a 3-atom Bi cluster on monolayer WSe2, unreacted with the surface / r2SCAN+rVV10 (remark: this method missed its lab check) / energy of the heaped or upright form less the flat-lying form: 0.22 eV
NiSi2 (space group Fm-3m), O atoms dispersed at random in the lattice interstices, 2.9 per 100 lattice sites / PBEsol / density: 4.79 g/cm³ / volume change from the perfect crystal with as many sites (uncertain by 0.5 points or more): 2.9 %
gaseous S(O)H2⁻, doublet, in loosely held pieces, anion of: dihydridooxosulfur / ωB97X-D3(BJ) / Hirshfeld charge on the S atom: -0.73 e / Hirshfeld charge on the O atom: -0.31 e / least positive Hirshfeld charge on one H atom: -0.03 e / most positive Hirshfeld charge on one H atom: 0.07 e / Hirshfeld spin population on the S atom: 0.01 / Hirshfeld spin population on the O atom: 0.95
low-density a-InGaZnO4 model with ρ = 4.75 g·cm⁻³, O atom (bonded to 3 Ga at 1.85 to 1.94 Å), defect-free, quenched sample 1 / HSE06 on r2SCAN geometries (remark: such values missed their lab check; a learned potential made the glass) / quadrupole coupling C_Q of ¹⁷O: 4.17 MHz
bare Cu2O(111), ordered monolayer of the carboxylic acid C13H23F3O2 (R-COOH → RCOO* + H*, R = 12,12,12-trifluorododecyl, H* on a surface anion), 3.23 molecules per nm², 1 per cell / BEEF-vdW on rev-vdW-DF2 geometries (remark: not checked against measurements; a non-stoichiometric surface may be more stable; protons moved, so the layer isn't quite the equation's product; includes a rearrangement of the surface) / reaction energy per molecule (from the uncoated surface and the gas, negative if favourable): -2.17 eV
AlN(10-10), with one NH2 on each top Al and one H on each top N, after adsorbing 6.5 HCl per nm², removal of one surface atom as AlCl3(g), 0.93 nm² cell / r2SCAN+rVV10 (remark: not checked against measurements; an upper bound) / removal energy (at the easiest site found, with any ligands taken from the surface): 6.15 eV
SiHF2 on Si-terminated tetragonal WSi2(112) / RPBE//rev-vdW-DF2 (remark: the same calculation in rev-vdW-DF2 missed its lab check) / formation energy (against HF(g), SiH4(g) and H2(g)): -2.72 eV
pristine Mo(110), reaction Ru(tmm)(CO)3 → Ru(tmm)(CO)3* (between the inhibitors; Ru(tmm)(CO)3 = tricarbonyl(trimethylenemethane)ruthenium) at a full inhibitor layer of (dimethylamino)trimethylsilane (bound by SiMe3(NMe2) → SiC5H14N* + ½ H2; 2.0 per nm²), 1.54 nm² cell / r2SCAN+rVV10 (remark: not checked against measurements; the inhibitors move aside, over an unknown barrier) / reaction energy (from the separated reactants to the adsorbed products): -4.81 eV